Relaxed structures from a DFT study of Mn substituting for Co at the coincidence interface of B20 CoSi(001) with Ti-terminated TiN(111)

They can include metastable forms and reference structures, such as a clean host or a free molecule. Learned potentials proposed many of the starting structures, and made any amorphous part.

A periodic cell (Co71MnN45Si72Ti60, net moment 0.7 μB), relaxed in r2SCAN with the first 54 atoms held:
249
Lattice="8.7644 0 0 -4.3822 13.1466 0 -0.7296 0.1152 23.0593" pbc="T T T"
N 1.45 0.997 18.618
N 7.294 0.954 18.637
N 2.917 3.534 18.581
N 0.014 3.611 18.566
N 5.823 3.569 18.634
N -1.472 6.168 18.585
N 1.44 6.208 18.599
N 4.365 6.162 18.616
N 4.38 0.949 18.683
N -2.945 8.817 18.679
N -0.006 8.824 18.674
N 2.901 8.774 18.662
N -1.475 11.44 18.699
N -4.361 11.509 18.673
N 1.457 11.472 18.734
Ti 2.895 5.268 19.647
Ti -1.435 2.768 19.661
Ti -1.472 7.897 19.737
Ti 2.973 10.552 19.706
Ti 0.004 0.122 19.779
Ti 2.877 0.099 19.753
Ti 4.371 2.693 19.843
Ti 1.453 2.789 19.82
Ti 5.835 5.296 19.815
Ti -0.015 5.352 19.8
Ti 4.337 7.865 19.83
Ti -2.953 10.542 19.849
Ti 1.444 7.903 19.906
Ti -0.01 10.596 19.942
Ti 1.472 13.241 19.915
Co -0.924 4.048 21.729
Co 3.558 4.154 21.725
Si 2.731 1.835 21.796
Si -1.687 6.347 21.818
Si 2.69 6.474 21.803
Si 6.923 1.785 21.872
Co -0.784 8.612 21.863
Co 3.519 8.699 21.856
Co -0.718 12.825 21.891
Co 3.406 12.785 21.879
Si -1.666 10.73 22
Si 2.469 10.727 22.034
Si 1.313 4.169 22.196
Si -3.056 12.839 22.184
Si 5.69 4.057 22.405
Si -3.041 8.518 22.393
Co 0.435 1.923 22.494
Co 0.453 6.366 22.608
Co 4.849 6.366 22.59
Si 1.326 8.508 22.609
Co 4.795 1.92 22.721
Co -3.926 10.729 22.677
Si 1.307 12.811 22.71
Co 0.402 10.696 22.89
Co -1.042 5.266 0.845
Co 3.33 5.267 0.806
Co 3.297 0.846 0.854
Co 7.756 0.885 0.948
Si -0.139 3.113 0.878
Si 4.192 3.134 0.883
Si -0.154 7.508 0.944
Si 4.245 7.525 0.928
Co -1.073 9.628 0.972
Co 3.352 9.655 1.017
Si -0.185 11.897 1.049
Si 4.246 11.878 1.019
Si 1.203 0.93 1.708
Si 1.212 5.301 1.673
Si 5.583 5.303 1.673
Si 5.573 0.938 1.785
Co 2.085 3.052 1.755
Co 6.48 3.066 1.784
Co -2.296 7.442 1.797
Co 2.098 7.446 1.811
Si -3.182 9.695 1.78
Si 1.209 9.684 1.866
Co -2.302 11.83 1.867
Co 2.095 11.846 1.911
Co -0.104 3.995 3.034
Co 4.26 3.995 3.027
Si 3.383 1.76 3.126
Si 7.788 1.766 3.144
Si -0.98 6.125 3.1
Si 3.406 6.128 3.093
Co -0.124 8.361 3.107
Co 4.275 8.369 3.103
Co -0.129 12.779 3.139
Co 4.287 12.776 3.135
Si -0.989 10.52 3.198
Si 3.415 10.531 3.209
Si 2.029 3.949 3.906
Si 6.414 3.951 3.908
Co 1.167 1.807 4.003
Co 5.536 1.808 4.005
Co 1.157 6.189 3.965
Co 5.54 6.185 3.961
Si -2.343 8.332 3.961
Si 2.04 8.331 3.969
Si -2.357 12.719 4.003
Si 2.03 12.723 4.013
Co -3.216 10.578 4.051
Co 1.155 10.581 4.059
Co -1.025 5.271 5.242
Co 3.349 5.276 5.23
Co 3.344 0.896 5.305
Co 7.749 0.894 5.299
Si -0.156 3.132 5.296
Si 4.216 3.13 5.29
Si -0.152 7.522 5.327
Si 4.238 7.525 5.318
Co -1.032 9.667 5.329
Co 3.357 9.666 5.324
Si -0.16 11.902 5.39
Si 4.235 11.903 5.391
Si 1.212 5.335 6.092
Si 5.609 5.325 6.081
Si 1.206 0.949 6.184
Si 5.604 0.944 6.16
Co 2.075 3.073 6.17
Co 6.489 3.077 6.163
Co -2.288 7.485 6.184
Co 2.072 7.493 6.183
Si -3.156 9.726 6.195
Si 1.22 9.73 6.191
Co -2.299 11.859 6.279
Co 2.098 11.853 6.266
Co -0.093 4.027 7.417
Co 4.298 4.016 7.383
Si 3.411 6.169 7.422
Si 3.395 1.769 7.548
Si -0.976 6.159 7.503
Co -0.085 8.417 7.494
Co 4.302 8.405 7.471
Co -4.456 12.793 7.545
Co -0.072 12.79 7.514
Si 7.804 1.775 7.584
Si 3.426 10.55 7.62
Si -0.97 10.551 7.625
Co 5.583 1.833 8.345
Si 2.02 3.96 8.258
Si 6.454 3.981 8.272
Co 1.134 6.229 8.316
Co 5.557 6.199 8.269
Si 2.057 8.343 8.347
Si -2.313 8.324 8.36
Si -2.35 12.716 8.449
Si 2.075 12.737 8.418
Co 1.124 1.874 8.467
Co -3.211 10.576 8.485
Co 1.165 10.586 8.464
Co 3.347 5.275 9.463
Si 4.253 3.163 9.678
Co -0.976 5.247 9.652
Si 4.272 7.458 9.732
Co -0.963 9.584 9.748
Co 3.399 9.59 9.732
Mn 3.381 0.905 9.751
Co 7.792 0.879 9.82
Si -0.093 7.445 9.977
Si -0.101 11.904 10.022
Si -0.108 3.145 10.214
Si 4.281 11.763 10.157
Si 5.41 5.251 10.317
Si 1.281 5.262 10.355
Si 5.588 1.058 10.483
Co 2.199 3.171 10.493
Co 6.374 3.219 10.479
Co -2.303 7.26 10.495
Co 2.169 7.352 10.484
Si 1.272 9.597 10.549
Si 1.264 0.971 10.596
Si -3.133 9.471 10.559
Co 2.073 11.876 10.633
Co -2.26 11.736 10.656
Ti 4.381 2.661 12.444
Ti 2.904 5.315 12.431
Ti 4.364 8.012 12.448
Ti -0.045 5.341 12.49
Ti -1.507 8.045 12.539
Ti -0.019 10.614 12.543
Ti -4.413 13.124 12.53
Ti -1.505 13.207 12.54
Ti 7.297 2.63 12.581
Ti 1.414 2.661 12.619
Ti 1.437 8.018 12.622
Ti 2.902 10.566 12.578
Ti 5.89 5.356 12.658
Ti -2.955 10.646 12.727
Ti 1.459 13.136 12.692
N 4.376 4.442 13.626
N -0.023 1.769 13.746
N 2.913 1.813 13.686
N 5.82 1.803 13.728
N -1.451 4.399 13.688
N 1.441 4.47 13.664
N -0.032 7.085 13.676
N 2.909 7.088 13.676
N 5.82 7.137 13.699
N -1.485 9.749 13.748
N -0.035 12.34 13.735
N 1.444 9.747 13.782
N 4.352 9.702 13.765
N 2.909 12.302 13.797
N -2.944 12.379 13.787
Ti 1.444 0.944 14.944
Ti 4.357 0.951 14.946
Ti 5.818 3.549 14.886
Ti -0.028 3.594 14.926
Ti 2.931 3.584 14.859
Ti -1.475 6.203 14.904
Ti 1.451 6.194 14.865
Ti 4.351 6.199 14.873
Ti -2.943 8.827 14.948
Ti -0.029 8.84 14.941
Ti 2.91 8.822 14.941
Ti 7.296 0.931 14.954
Ti 1.426 11.442 14.971
Ti -1.454 11.47 14.969
Ti 4.351 11.475 14.996
N -0.011 5.341 16.145
N 2.911 5.331 16.126
N 5.823 5.33 16.143
N 1.461 2.708 16.156
N 4.368 2.698 16.151
N 7.285 2.698 16.158
N 4.365 7.949 16.176
N -1.479 7.955 16.183
N 1.439 7.96 16.184
N -2.933 10.582 16.225
N -0.017 10.578 16.23
N 2.901 10.569 16.217
N -4.395 13.215 16.207
N -1.463 13.209 16.205
N 1.436 13.206 16.216
Ti 0.005 1.821 17.407
Ti 2.913 1.829 17.42
Ti 5.823 1.814 17.421
Ti 1.441 4.442 17.355
Ti 4.39 4.44 17.399
Ti -1.484 4.467 17.402
Ti -0.005 7.077 17.414
Ti 2.903 7.087 17.416
Ti 5.816 7.073 17.424
Ti -2.934 12.324 17.435
Ti -1.468 9.72 17.485
Ti 1.434 9.715 17.487
Ti 4.37 9.704 17.469
Ti 0.003 12.327 17.509
Ti 2.903 12.354 17.473

A periodic cell (Co71MnN45Si72Ti60, net moment 4.7 μB), relaxed in r2SCAN with the first 54 atoms held:
249
Lattice="8.7644 0 0 -4.3822 13.1466 0 -0.7296 0.1152 23.0593" pbc="T T T"
N 1.45 0.997 18.618
N 7.294 0.954 18.637
N 2.917 3.534 18.581
N 0.014 3.611 18.566
N 5.823 3.569 18.634
N -1.472 6.168 18.585
N 1.44 6.208 18.599
N 4.365 6.162 18.616
N 4.38 0.949 18.683
N -2.945 8.817 18.679
N -0.006 8.824 18.674
N 2.901 8.774 18.662
N -1.475 11.44 18.699
N -4.361 11.509 18.673
N 1.457 11.472 18.734
Ti 2.895 5.268 19.647
Ti -1.435 2.768 19.661
Ti -1.472 7.897 19.737
Ti 2.973 10.552 19.706
Ti 0.004 0.122 19.779
Ti 2.877 0.099 19.753
Ti 4.371 2.693 19.843
Ti 1.453 2.789 19.82
Ti 5.835 5.296 19.815
Ti -0.015 5.352 19.8
Ti 4.337 7.865 19.83
Ti -2.953 10.542 19.849
Ti 1.444 7.903 19.906
Ti -0.01 10.596 19.942
Ti 1.472 13.241 19.915
Co -0.924 4.048 21.729
Co 3.558 4.154 21.725
Si 2.731 1.835 21.796
Si -1.687 6.347 21.818
Si 2.69 6.474 21.803
Si 6.923 1.785 21.872
Co -0.784 8.612 21.863
Co 3.519 8.699 21.856
Co -0.718 12.825 21.891
Co 3.406 12.785 21.879
Si -1.666 10.73 22
Si 2.469 10.727 22.034
Si 1.313 4.169 22.196
Si -3.056 12.839 22.184
Si 5.69 4.057 22.405
Si -3.041 8.518 22.393
Co 0.435 1.923 22.494
Co 0.453 6.366 22.608
Co 4.849 6.366 22.59
Si 1.326 8.508 22.609
Co 4.795 1.92 22.721
Co -3.926 10.729 22.677
Si 1.307 12.811 22.71
Co 0.402 10.696 22.89
Co -1.051 5.258 0.844
Co 3.324 5.26 0.805
Co 3.289 0.837 0.851
Co 7.75 0.878 0.947
Si -0.148 3.104 0.876
Si 4.184 3.125 0.88
Si -0.162 7.498 0.942
Si 4.237 7.514 0.928
Co -1.079 9.619 0.971
Co 3.345 9.647 1.016
Si -0.193 11.888 1.048
Si 4.238 11.868 1.018
Si 1.193 0.916 1.706
Co 2.075 3.039 1.749
Si 1.202 5.287 1.669
Si 5.572 5.288 1.672
Si 5.564 0.923 1.782
Co 6.471 3.053 1.782
Co -2.306 7.426 1.797
Co 2.087 7.431 1.809
Si -3.193 9.68 1.776
Si 1.198 9.67 1.863
Co -2.312 11.812 1.867
Co 2.085 11.829 1.91
Co -0.118 3.978 3.03
Co 4.247 3.975 3.025
Si 3.368 1.74 3.119
Si 7.774 1.746 3.141
Si -0.996 6.105 3.102
Si 3.393 6.109 3.092
Co -0.135 8.341 3.106
Co 4.262 8.349 3.103
Co -0.141 12.759 3.137
Co 4.275 12.753 3.134
Si -1 10.498 3.195
Si 3.402 10.508 3.209
Si 2.009 3.923 3.898
Si 6.396 3.928 3.909
Co 1.15 1.783 3.997
Co 5.522 1.784 4.001
Co 1.141 6.166 3.966
Co 5.523 6.16 3.966
Si -2.361 8.304 3.956
Si 2.024 8.304 3.965
Si -2.373 12.694 3.996
Si 2.014 12.696 4.008
Co -3.227 10.552 4.052
Co 1.139 10.552 4.062
Co -1.048 5.24 5.238
Co 3.32 5.241 5.222
Co 3.327 0.867 5.292
Co 7.725 0.866 5.293
Si -0.179 3.103 5.293
Si 4.196 3.103 5.274
Si -0.173 7.479 5.322
Si 4.219 7.488 5.318
Co -1.054 9.623 5.331
Co 3.336 9.624 5.329
Si -0.179 11.874 5.384
Si 4.213 11.874 5.381
Si 1.182 5.294 6.093
Si 5.585 5.297 6.097
Si 1.18 0.913 6.168
Si 5.581 0.905 6.151
Co 2.055 3.038 6.156
Co 6.465 3.035 6.161
Co -2.3 7.474 6.196
Co 2.052 7.45 6.199
Si -3.176 9.701 6.198
Si 1.209 9.702 6.19
Co -2.321 11.82 6.268
Co 2.08 11.823 6.259
Co -0.119 3.984 7.423
Co 4.253 3.958 7.38
Si 3.392 6.118 7.425
Si 3.369 1.722 7.509
Si -1.023 6.105 7.528
Co -0.097 8.386 7.471
Co 4.283 8.389 7.47
Co -0.099 12.742 7.512
Co 4.265 12.762 7.528
Si 7.765 1.738 7.594
Si -1.002 10.512 7.622
Si 3.396 10.52 7.624
Si 1.984 3.899 8.25
Co 5.558 1.766 8.347
Si 6.416 3.94 8.279
Co 1.091 6.193 8.327
Mn 5.506 6.159 8.296
Co 1.093 1.804 8.449
Si -2.336 8.27 8.38
Si 2.026 8.297 8.363
Si -2.4 12.673 8.414
Si 2.053 12.7 8.416
Co -3.256 10.539 8.51
Co 1.14 10.541 8.462
Co 3.315 5.194 9.463
Co 3.331 0.839 9.621
Si 4.232 3.096 9.641
Co -0.992 5.167 9.683
Co -0.992 9.539 9.737
Co 3.372 9.548 9.739
Si 4.245 7.386 9.78
Co 7.75 0.831 9.872
Si -0.125 7.381 10.021
Si -0.152 11.861 9.961
Si -0.127 3.07 10.228
Si 4.247 11.718 10.218
Si 5.398 5.165 10.338
Si 1.261 5.169 10.368
Si 5.444 0.976 10.485
Co 2.21 3.076 10.465
Co 6.335 3.101 10.485
Co -2.316 7.207 10.54
Co 2.131 7.292 10.502
Si 1.288 0.932 10.577
Si -3.139 9.433 10.575
Si 1.233 9.56 10.555
Co -2.268 11.744 10.631
Co 2.002 11.843 10.612
Ti 4.391 2.691 12.442
Ti 2.91 5.333 12.428
Ti 2.916 0.086 12.524
Ti -0.033 5.392 12.504
Ti 4.365 8.025 12.465
Ti -0.011 10.633 12.543
Ti -4.388 13.141 12.535
Ti 1.414 2.682 12.61
Ti 7.312 2.667 12.598
Ti 1.448 8.03 12.636
Ti -1.499 8.063 12.553
Ti 2.906 10.581 12.582
Ti 5.894 5.383 12.664
Ti -2.948 10.66 12.722
Ti 1.488 13.163 12.699
N 4.381 4.456 13.633
N -0.013 1.785 13.745
N 2.924 1.831 13.677
N 5.833 1.824 13.727
N -1.443 4.425 13.689
N 1.448 4.487 13.665
N -0.025 7.111 13.693
N 2.917 7.102 13.691
N 5.825 7.157 13.713
N -0.014 12.36 13.73
N 4.36 9.72 13.767
N -1.478 9.769 13.751
N 1.45 9.761 13.787
N 2.931 12.315 13.794
N -2.921 12.395 13.78
Ti 1.458 0.956 14.938
Ti 4.368 0.965 14.947
Ti -0.018 3.604 14.929
Ti 2.935 3.597 14.857
Ti 5.826 3.566 14.892
Ti -1.469 6.213 14.909
Ti 1.458 6.208 14.873
Ti 4.356 6.21 14.879
Ti 2.918 8.837 14.949
Ti -0.024 8.857 14.947
Ti 7.311 0.945 14.959
Ti -2.937 8.844 14.954
Ti -1.442 11.486 14.966
Ti 1.436 11.457 14.97
Ti 4.359 11.485 14.998
N -0.007 5.349 16.149
N 2.915 5.337 16.129
N 5.827 5.34 16.148
N 1.467 2.715 16.156
N 4.372 2.706 16.152
N 7.29 2.707 16.16
N -1.475 7.965 16.188
N 1.444 7.969 16.189
N 4.369 7.959 16.18
N -2.925 10.591 16.225
N -0.012 10.589 16.231
N 2.908 10.579 16.219
N -4.386 13.223 16.205
N -1.456 13.219 16.203
N 1.443 13.215 16.215
Ti 0.008 1.826 17.406
Ti 2.916 1.832 17.418
Ti 5.826 1.818 17.421
Ti 1.443 4.445 17.357
Ti 4.392 4.443 17.401
Ti -1.482 4.47 17.404
Ti -0.003 7.083 17.418
Ti 2.905 7.09 17.419
Ti 5.817 7.078 17.427
Ti -2.932 12.328 17.433
Ti -1.466 9.725 17.487
Ti 1.436 9.719 17.487
Ti 4.373 9.709 17.472
Ti 0.006 12.331 17.509
Ti 2.905 12.357 17.474

A slab (Co71MnN45Si72Ti60, net moment 13.3 μB), relaxed in r2SCAN with the first 54 atoms held:
249
Lattice="8.7644 0 0 -4.3822 13.1466 0 0 0 34.04" pbc="T T F"
N 2.917 3.534 12.516
N 0.014 3.611 12.501
N -1.472 6.168 12.519
N 1.44 6.208 12.533
N 4.38 0.949 12.618
N 1.45 0.997 12.553
N 7.294 0.954 12.572
N 5.823 3.569 12.569
N 4.365 6.162 12.551
N -0.006 8.824 12.609
N 2.901 8.774 12.597
N 5.819 8.817 12.614
N -1.475 11.44 12.634
N 4.403 11.509 12.608
N 1.457 11.472 12.668
Ti 7.329 2.768 13.596
Ti 2.895 5.268 13.582
Ti 2.973 10.552 13.641
Ti 0.004 0.122 13.714
Ti 2.877 0.099 13.688
Ti -0.015 5.352 13.735
Ti -1.472 7.897 13.672
Ti 5.854 0.094 13.85
Ti 4.371 2.693 13.777
Ti 1.453 2.789 13.754
Ti 5.835 5.296 13.75
Ti 1.444 7.903 13.841
Ti 4.337 7.865 13.765
Ti -2.953 10.542 13.784
Ti -0.01 10.596 13.877
Si 2.731 1.835 15.731
Co -0.924 4.048 15.664
Co 3.558 4.154 15.66
Si 2.69 6.474 15.738
Si 6.923 1.785 15.807
Si -1.687 6.347 15.753
Co -0.784 8.612 15.798
Co 3.519 8.699 15.791
Co -0.718 12.825 15.825
Co 3.406 12.785 15.813
Si -1.666 10.73 15.935
Si 2.469 10.727 15.968
Si 1.313 4.169 16.13
Si -3.056 12.839 16.119
Si 5.69 4.057 16.34
Si 5.723 8.518 16.328
Co 0.435 1.923 16.429
Co 0.453 6.366 16.543
Co 4.849 6.366 16.525
Si 1.326 8.508 16.544
Co 4.838 10.729 16.612
Si 1.307 12.811 16.645
Co 4.795 1.92 16.656
Co 0.402 10.696 16.824
Ti -0.01 0.081 6.525
Ti 2.912 0.08 6.527
Ti 5.834 0.082 6.528
Ti 1.451 2.716 6.506
Ti 4.373 2.715 6.508
Ti 7.296 2.717 6.51
Ti -0.01 5.357 6.502
Ti 2.911 5.357 6.504
Ti 5.835 5.36 6.506
Ti -1.471 7.991 6.52
Ti 1.449 7.992 6.52
Ti 4.374 7.991 6.521
Ti -2.931 10.608 6.531
Ti -0.01 10.607 6.534
Ti 2.912 10.61 6.536
N -0.01 1.831 7.635
N 2.916 1.831 7.636
N 5.833 1.831 7.638
N -1.473 4.468 7.623
N 1.453 4.468 7.624
N 4.373 4.468 7.624
N -0.011 7.105 7.639
N 2.912 7.104 7.637
N 5.833 7.105 7.642
N -1.47 9.73 7.661
N 1.451 9.73 7.662
N 4.371 9.729 7.66
N -2.928 12.35 7.658
N 2.91 12.349 7.658
N -0.009 12.35 7.66
Ti -0.013 3.582 8.833
Ti 2.917 3.58 8.838
Ti 5.832 3.575 8.836
Ti -1.472 6.214 8.845
Ti 1.453 6.214 8.834
Ti 4.37 6.211 8.841
Ti 4.373 0.946 8.862
Ti 7.293 0.949 8.858
Ti 1.454 0.953 8.853
Ti -2.93 8.847 8.875
Ti -0.011 8.845 8.874
Ti 2.909 8.843 8.872
Ti -1.464 11.472 8.885
Ti 1.45 11.469 8.883
Ti 4.373 11.471 8.874
N -0.009 0.074 10.124
N 2.92 0.064 10.126
N 5.829 0.068 10.136
N 1.456 2.703 10.092
N 4.378 2.697 10.097
N 7.291 2.704 10.094
N -0.01 5.345 10.091
N 2.914 5.334 10.084
N 5.83 5.337 10.091
N -1.475 7.966 10.121
N 1.448 7.971 10.124
N 4.372 7.966 10.119
N -2.929 10.59 10.14
N 2.908 10.589 10.141
N -0.009 10.589 10.152
Ti 0.006 1.829 11.339
Ti 1.438 4.448 11.306
Ti 4.392 4.443 11.346
Ti -1.482 4.471 11.341
Ti 2.917 1.825 11.356
Ti 5.827 1.812 11.358
Ti -0.004 7.092 11.363
Ti 2.906 7.094 11.361
Ti 5.819 7.078 11.369
Ti -1.464 9.723 11.417
Ti 1.437 9.722 11.421
Ti 4.372 9.714 11.395
Ti -2.937 12.325 11.366
Ti 0.008 12.326 11.438
Ti 2.908 12.355 11.401
Co 2.559 0.957 17.848
Co -1.782 5.375 17.843
Co 2.594 5.376 17.804
Co 7.019 0.997 17.944
Si -0.875 3.223 17.878
Si 3.455 3.244 17.882
Si -0.891 7.611 17.942
Si 3.507 7.628 17.928
Co -1.811 9.732 17.966
Co 2.615 9.761 18.011
Si -0.923 12.005 18.041
Si 3.509 11.985 18.012
Si 0.465 1.038 18.704
Si 0.474 5.404 18.675
Si 4.842 5.406 18.676
Si 4.835 1.046 18.78
Co 1.345 3.16 18.757
Co 5.74 3.175 18.786
Co 1.358 7.541 18.812
Co 5.729 7.535 18.801
Si 4.842 9.793 18.775
Si 0.469 9.78 18.859
Co -3.042 11.929 18.86
Co 1.355 11.947 18.904
Co -0.843 4.101 20.042
Co 3.52 4.099 20.036
Si 2.643 1.867 20.123
Si 7.046 1.873 20.142
Si -1.723 6.221 20.116
Si 2.663 6.224 20.111
Co -0.863 8.453 20.11
Co 3.536 8.459 20.106
Co -0.871 12.88 20.127
Co 3.544 12.878 20.125
Si -1.734 10.612 20.189
Si 2.669 10.621 20.199
Si 1.29 4.049 20.921
Si 5.668 4.051 20.923
Co 0.422 1.916 21.001
Co 4.79 1.915 21.001
Co 0.418 6.277 20.986
Co 4.796 6.273 20.983
Si 1.295 8.41 20.975
Si 5.672 8.413 20.966
Co 0.409 10.666 21.05
Co 4.802 10.665 21.041
Si -3.101 12.818 20.985
Si 1.28 12.821 21
Co 2.602 0.995 22.29
Co 6.989 0.997 22.289
Si -0.902 3.234 22.317
Si 3.475 3.232 22.317
Co -1.777 5.361 22.267
Co 2.606 5.363 22.266
Si -0.901 7.595 22.34
Si 3.486 7.596 22.341
Co -1.785 9.741 22.315
Co 2.607 9.74 22.313
Si -0.911 11.991 22.364
Si 3.476 11.992 22.357
Si 0.464 1.045 23.147
Si 0.468 5.414 23.129
Si 4.85 5.411 23.13
Si 4.843 1.04 23.151
Co 1.338 3.182 23.189
Co 5.718 3.179 23.189
Co 1.335 7.554 23.207
Co 5.718 7.553 23.207
Si 0.468 9.794 23.172
Si 4.85 9.795 23.179
Co -3.053 11.94 23.23
Co 1.336 11.943 23.228
Si 7.03 1.87 24.543
Co -0.841 4.106 24.466
Co 3.538 4.104 24.466
Si -1.73 6.238 24.541
Si 2.653 6.242 24.538
Co -0.842 8.482 24.486
Co 3.547 8.477 24.492
Co -0.843 12.872 24.494
Co 3.541 12.872 24.489
Si 2.647 1.869 24.551
Si -1.735 10.63 24.585
Si 2.657 10.62 24.57
Si 5.665 4.035 25.349
Si 1.284 4.052 25.344
Co 0.404 1.901 25.368
Co 4.778 1.887 25.375
Co 0.404 6.272 25.363
Co 4.785 6.256 25.36
Si 1.288 8.422 25.37
Si 5.672 8.414 25.367
Co 0.406 10.647 25.39
Co 4.797 10.685 25.432
Si -3.105 12.824 25.359
Si 1.277 12.804 25.38
Co 7.016 0.972 26.64
Co -1.737 5.327 26.637
Co 2.646 5.333 26.64
Co 2.611 0.939 26.66
Co -1.751 9.71 26.668
Co 2.644 9.709 26.672
Si -0.865 3.201 26.91
Si 3.518 3.187 26.907
Si 3.512 7.544 26.905
Si -0.859 7.56 26.92
Si -0.844 11.948 26.95
Si 3.483 11.975 26.891
Si 0.463 1.046 27.55
Si 4.873 0.958 27.544
Co 5.703 3.123 27.48
Co 1.332 3.167 27.476
Si 4.881 5.314 27.52
Si 0.497 5.353 27.527
Co 1.323 7.514 27.495
Co 5.715 7.459 27.472
Co 1.327 11.9 27.502
Si 4.854 9.586 27.568
Si 0.496 9.722 27.554
Mn -3.059 11.847 27.805
